First-principles data

α-aluminum oxide [R-3c, #167], interstitial P (P_i), q = +3 | r²SCAN | interatomic separation r(P-O) for the 3 O atoms closest to P 1.59 Å | radial force constant kr between P and each of its 3 nearest O neighbours 24.9 eV/Å² | nearest-neighbor P–Al distance 2.22 Å | radial force constant of the shortest P–Al pair 16.5 eV/Å²
rock-salt magnesia, P dopant on a Mg site (P_Mg), q = +3 | r²SCAN | interatomic separation r(P-O) for the 6 O atoms closest to P 1.75 Å | radial force constant kr between P and each of its 6 nearest O neighbours 3.0 eV/Å²
monoclinic hafnia, P dopant on a Hf site (P_Hf), net charge +1, off-centre P in the optimised geometry | HSE | distance r(P–O) to the nearest O (counting atoms neighbouring P or its initial position) 1.52 Å | P–O bond-stretching force constant (closest O atom among the neighbours of P and of its original site) 33.3 eV/Å² | d(P–O) for the 2nd–3rd closest O neighboring P or its starting site 1.55 Å | P–O stretching force constant for the 2nd to 3rd nearest O atoms among the neighbors of P and of its initial site 27.5 eV/Å² | distance r(P–O) to the 4th nearest O (counting atoms neighbouring P or its site before relaxation) 1.59 Å | radial force constant for the 4th shortest P–O contact (counting O atoms neighbouring P or its unrelaxed site) 21.5 eV/Å²
α-gallium(III) oxide [R-3c, #167], P dopant on a Ga site (P_Ga), neutral charge state | r²SCAN | interatomic separation r(P-O) for the 3 O atoms closest to P 1.69 Å | radial force constant kr between P and each of its 3 nearest O neighbours 9.3 eV/Å² | P–O distance (4th to 6th nearest O atoms) 2.54 Å | radial spring constant between phosphorus and the 4th to 6th closest oxygen atoms 1.2 eV/Å²